Computed values

According to HSE06, Pt incorporated on the Mg sublattice (Pt_Mg) in MgZn3Se4 in P-43m, cubic (alloy with an ordered atomic arrangement) has a shortest Pt–Se bond length, q = -2 of 2.41 angstrom and a platinum displacement from the lattice site in the -2 charge state of 0.69 angstrom.